Computed values

Calculations on a surface Mo atom (bonded to 10 Mo, and to In of the adsorbate; level with the adsorbate-free surface's top heavy atom; one of 3 alike) beside intact adsorbed InMe3 on pristine Mo(110) (0.89 nm⁻² coverage) with r2SCAN on r2SCAN+rVV10 geometries (remark: partly dissociated, with a bond stretched by over 18%; at best metastable, as a reacted form is lower) yield a Bader charge on Mo in the ground state of -0.02 e and a Bader charge on Mo in the core-hole state, including the charge of the hole of -0.46 e.